Simulation summary

LAK gives La$_2$Ni$_4$CuSi$_3$ in P$\bar{4}$m2, tetragonal a spectral reflectance at 589 nm of 53.14 %, an index of refraction n for 589 nm light of 2.497, an extinction coefficient k at 589 nm of 3.014, an index of refraction n for 193 nm light of 1.708 and an extinction coefficient k at 193 nm of 2.015.